- beta-Si3N4 (P63/m), interstitial oxygen atom neighboring an oxygen atom occupying a nitrogen lattice site (O_i–O_N), N site in a shell of 3 Si, mean radius 1.73 Å, charge states 0 and -1 with net moments of 1 μB and 0 μB respectively: DFT-r2SCAN (remark: from an extrapolated curve; such barriers missed their lab check, and real ones can be far lower) E_b (Marcus), electron capture, q = 0 1.71 eV, E_b,p (classical, CC diagram, q = -1 before capture) 0.06 eV, Marcus barrier for hole capture in charge state -1 0.05 eV
- fluorinated α-phase Al2O3(0001), 15.3 bridging fluorine atoms per square nanometre, recoil ejection of AlF3 from the surface, collective kick of the AlF3 unit (shared ligands in) along the surface normal, outward, 3 Al–O and 3 F–Al bonds to the surface, Al at −0.84 Å relative to the highest atom, 1.37 nm² cell, 0 K: r2SCAN molecular dynamics (remark: not checked against measurements) outward translational energy of desorbed AlF3 (estimated, 6.933 eV recoil) 0.19 eV, outward translational energy of desorbed AlF3 (estimated, 8.001 eV recoil) 1.07 eV, outward translational energy of desorbed AlF3 (estimated, 13.04 eV recoil) 5.25 eV